Ir2AuZn3 (Cmmm)
functional: PET-OMAD-S (machine-learned potential)
formation energy: -0.21 eV per atom

Ca2Mn2Rh2AsP3 (C2)
functional: optB86b-vdW
remark: doubtful: it includes the strain energy of another functional's geometry
formation energy: -0.84 eV per atom

ordered Ba0.5Sr0.5PtAs (P-3m1)
functional: SCAN+rVV10
formation energy: -1.20 eV per atom

Y6P3TeSe2 (C2/m)
functional: PET-MAD-S 1.6 (machine-learned potential)
formation energy: -1.95 eV per atom

TiNb2Au9 (P-3m1)
functional: GGA-PBEsol
formation energy: 0.09 eV per atom

TiMo2S5Se (P3m1)
functional: LDA
remark: doubtful: it includes the strain energy of another functional's geometry
formation energy: -1.10 eV per atom

IrSbSe (Pmn2_1)
functional: PET-MAD-S 1.6 (machine-learned potential)
formation energy: -0.53 eV per atom

FrNa4Br5 (Immm)
functional: GGA-PBEsol
formation energy: -1.63 eV per atom

Zr4In2BN (P-3m1)
functional: GGA-PBEsol
formation energy: -0.84 eV per atom

Ru3AlNi2 (P3m1)
functional: r2SCAN+rVV10
formation energy: -0.07 eV per atom

Sr2HfZr2O8 (C2/m)
functional: MACE-MPA-0 (machine-learned potential)
formation energy: -3.45 eV per atom

ZrSi2C3 (Imm2)
functional: r²SCAN
formation energy: -0.18 eV per atom